{"formula": "glassy GeSe2", "case": "one CO2 molecule, saddle point at a single cell's diffusion bottleneck, whose center is 2.28 Å from the closest atom of the guest-free glass, closest contact d(O–Se) = 3.00 Å", "xc": "r²SCAN+rVV10", "remark": "a learned potential made the glass", "harmonic wavenumber of the guest with the glass held still (highest mode) [cm-1]": 2390, "harmonic wavenumber of the guest with the glass held still (2nd highest mode) [cm-1]": 1350, "harmonic wavenumber of the guest with the glass held still (3rd highest mode) [cm-1]": 590, "harmonic wavenumber of the guest with the glass held still (4th highest mode) [cm-1]": 570, "harmonic wavenumber of the guest with the glass held still (5th highest mode) [cm-1]": 210, "harmonic wavenumber of the guest with the glass held still (6th highest mode) [cm-1]": 140}